crystal  space group  method  result
Zr5CuBi3  P63/mcm  r2SCAN  L* value 75; a* value 1; b* value 5; chroma (C*ab) 5
triclinic C10H9Cl2NO3  P-1  r²SCAN+rVV10  E_above_hull 439 meV per atom; atomization energy per atom 4.70 eV per atom; ρ 1.66 g cm⁻³
tetragonal Ca2TeF2  I4/mmm  r²SCAN shifted to the HSE06 gap  refractive index for 589 nm light polarised normal to the c axis 2.36; refractive index along the c axis at 589 nm 2.10
tetragonal Al4Pd3Mn  P4/mmm  r2SCAN  density of states at the Fermi level 0.34 per eV per atom
rhombohedral Pt12NiCo6  R-3  r2SCAN  E_form -0.1 eV per atom
Pd6AuAl2  Fmmm  r2SCAN  L* value 81; a* value 1; b* value 6; chroma (C*ab) 6
hexagonal Pd6Sb2P  P-62m  r2SCAN  volume per atom 17 Å³ per atom
trigonal PtCaTeO6  P312  r2SCAN  B/G 2.06; longitudinal sound velocity 5.41 km/s; transverse speed of sound 2.94 km/s; Debye-averaged speed of sound 3.28 km/s; Debye temperature 414 K; lower limit of lattice thermal conductivity 1.1 W/(m K)